Calculated properties

Compound & Space group & System & Functional & Result \\
\hline
TaO₂F & #74 & neutral tantalum monovacancy (V_Ta), 32-atom cell & r2SCAN & average outward movement of the atoms coordinating the defect site -0.089 Å; displacement d_max of the most displaced host atom 0.849 Å \\
CoPt₃ & #47 & - & PET-OMat-S (machine-learned potential) & ΔHf -0.05 eV atom⁻¹ \\
NbMoSi & #189 & manganese substitutional on molybdenum (Mn_Mo), 11.1% Mn & HSE06 & density of states N(E) averaged over approximately EF ± 0.4 eV 0.263 states/eV per atom \\
FrPbBi(100) surface & #44 & 10.3 Å film & MS1 & electron affinity (EA) 2.62 eV \\